DFT results

Compound  System  Theory  Remark  Result
a-SiCN:H with 39 at.% H (modeled as Si36N22C28H54)  reaction Si-C + HBr → Si-Br + H-C of one molecule with one Si-C bond, at one 1.87 Å bond picked for a low product, with the attacked Si bonded to 1 H, 1 N and 2 C, and the leaving C to 4 Si at angles of 104°, 108° and 129° to the bond, before the molecule comes  r2SCAN+rVV10  the glass is a bond-switching model  net charge on the attacked Si by Bader partitioning 2.83 e; partial charge (Bader) on the leaving C -2.82 e
organosilicate glass (SiCOH) with two methyl groups to three Si (modelled as Si27C18O45H54)  reaction Si-O + HBr → Si-Br + H-O of one molecule with one Si-O bond, at one 1.61 Å bond picked as typical, with the attacked Si bonded to 4 O, and the leaving O to 2 Si at an angle of 145° to the bond, with the molecule beside it, before it reacts  r2SCAN+rVV10  the glass is a bond-switching model  net charge on the attacked Si by Bader partitioning 3.28 e; partial charge (Bader) on the leaving O -1.64 e; QTAIM charge of the molecule's Br atom -0.26 e; Bader effective charge of the H atom that undergoes transfer 0.24 e